rigid-ion Morse (force field) predicts that MgZnO2 (R-3m) (+5.4% shear strain between [0001] and [11-20]) has a total energy per atom referenced to zero strain of 8.755 meV/atom and a shear stress τ of 5.613 GPa.